Calculated properties

crystal; system; functional; remark; result
amorphous HfO2 with 6.7 OH per nm²; "tetrakis(dimethylamido)hafnium adsorbed on a full inhibitor layer of imidazole (bound by imidazole + OH* → C3H3N2* + H2O; 3.3 per nm²), less one molecule per cell,, 1.19 nm² cell"; transition-state theory on optB88-vdW//r²SCAN+rVV10; "not checked against measurements; a better pose may have been missed; one patch of a glass that a learned potential made; with estimated vibrations"; "Arrhenius Ea for molecular desorption at 250 °C 1.42 eV; 150 °C rate constant for desorption as the intact molecule, as log10(k/s⁻¹) 2.2; 250 °C rate constant for desorption as the intact molecule, as log10(k/s⁻¹) 5.4; 350 °C rate constant for desorption as the intact molecule, as log10(k/s⁻¹) 7.6"
clean distorted cubic-phase TaN(100); "pentakis(dimethylamido)tantalum adsorbed on a full inhibitor layer of acetic acid (bound by AcOH → C2H3O2* + ½ H2; 5.2 per nm²), less one molecule per cell,, in-plane cell area 1.54 nm²"; transition-state theory on rev-vdW-DF2//r²SCAN+rVV10; "not checked against measurements; its electronic state is in doubt; the ideal slab's distortion is peculiar to this cell; with estimated vibrations"; "Arrhenius Ea for molecular desorption at 250 °C 0.81 eV; 150 °C rate constant for desorption as the intact molecule, as log10(k/s⁻¹) 10.0; 250 °C rate constant for desorption as the intact molecule, as log10(k/s⁻¹) 11.8; 350 °C rate constant for desorption as the intact molecule, as log10(k/s⁻¹) 13.1"
amorphous MoO3 with 4.1 OH per nm² (a model of molybdenum's native oxide); "MoCl5 adsorbed on a full inhibitor layer of pyridine (bound by pyridine → C5H4N* + H*; 2.0 per nm²), less one molecule per cell,, 1.46 nm² cell"; transition-state theory on HSE06-D3(BJ)//r²SCAN+rVV10; "not checked against measurements; its electronic state is in doubt; one patch of a glass that a learned potential made; with estimated vibrations"; "Arrhenius Ea for molecular desorption at 400 °C 1.78 eV; 250 °C rate constant for desorption as the intact molecule, as log10(k/s⁻¹) 0.7; 400 °C rate constant for desorption as the intact molecule, as log10(k/s⁻¹) 4.6; 550 °C rate constant for desorption as the intact molecule, as log10(k/s⁻¹) 7.0"
pristine TiN(100); "Mo(CO)6 adsorbed on a full inhibitor layer of diethyl sulfide (bound by Et2S → C2H5S* + C2H5*; 2.2 per nm²), less one molecule per cell,, in-plane cell area 1.78 nm²"; transition-state theory on r²SCAN+rVV10; "not checked against measurements; the inhibitors move aside, over an unknown barrier; with estimated vibrations"; "Arrhenius Ea for molecular desorption at 250 °C 1.23 eV; log10(A_des / s⁻¹) for molecular desorption at 250 °C 18.9; 150 °C rate constant for desorption as the intact molecule, as log10(k/s⁻¹) 4.2; 250 °C rate constant for desorption as the intact molecule, as log10(k/s⁻¹) 7.0; 350 °C rate constant for desorption as the intact molecule, as log10(k/s⁻¹) 8.9"